{"compound": "V_O defect in amorphous In-Ti oxide, In/Ti = 5/1", "system": "averaged over sites, EF = CBM, ½O2 reference", "method": "HISS", "remark": "a learned potential made the glass; not checked against measurements; single trapped electrons weren't searched, and may be lower in hybrids", "formation energy at charge +2 [eV]": 3.70}